Calculated properties

Crystal  Space group  System  Functional  Result
LuPb2  #139  (100)-oriented surface, 11.5 Å thick  DFT-r2SCAN  mean distance to the nearest neighbour 3.236 Å; distance between the film's outermost nuclei 9.636 Å; shortest distance between two atoms 3.205 Å
SrMg2As2  #164  (11-20)-oriented surface, 13.2 Å thick  DFT-HSE06  mean distance to the nearest neighbour 2.738 Å; distance between the film's outermost nuclei 11.12 Å; shortest distance between two atoms 2.605 Å
HfB  Cmcm  (100) surface, 10.5 Å film  DFT-r2SCAN  mean distance to the nearest neighbour 2.154 Å; distance between the film's outermost nuclei 8.693 Å; shortest distance between two atoms 1.803 Å
Ti3B4  Immm  (100) surface, 7.6 Å film  DFT-r2SCAN  mean distance to the nearest neighbour 1.985 Å; distance between the film's outermost nuclei 6.198 Å; shortest distance between two atoms 1.710 Å
ScMnSi  P4/nmm  (001) surface, 13.3 Å film  DFT-PBEsol  mean distance to the nearest neighbour 2.505 Å; distance between the film's outermost nuclei 10.88 Å; shortest distance between two atoms 2.389 Å
Hf3ZrN3  #160  (11-20)-oriented surface, 6.4 Å thick  DFT-r2SCAN  mean distance to the nearest neighbour 2.112 Å; distance between the film's outermost nuclei 4.811 Å; shortest distance between two atoms 2.020 Å
GaAlN2  -  (010) film, about 8 Å thick, with B for the outermost Ga  DFT-PBEsol  mean distance to the nearest neighbour 1.740 Å; height between the outermost atoms 6.725 Å; distance from a replaced site to the nearest atom of the rest of the film 1.477 Å
Ag8Sn3  #12  (100)-oriented surface, 13.6 Å thick  DFT-r2SCAN  mean distance to the nearest neighbour 2.879 Å; distance between the film's outermost nuclei 12.53 Å; shortest distance between two atoms 2.779 Å